B jump across Si(II)-O-Si(IV) bridge no. 21 (bond angle 150°) in model B of the SiO2/Si(001) interface carrying a total charge of +1
functional: HSE06
formation energy relative to the atom in crystalline Si and a host with the same charge: 1.54 eV
energy change in the hop: 0.199 eV
migration barrier: 1.66 eV

Si⁰→Si¹⁺→O migration step of hydrogen at the (001)-oriented Si/SiO2 interface (structural model A, entry no. 16, Si–Si = 2.34 Å, Si–O–Si = 139°) for total charge +1
functional: PET-MAD (a learned potential)
formation energy relative to the atom in crystalline Si and a host with the same charge: -0.174 eV
energy change in the hop: -0.281 eV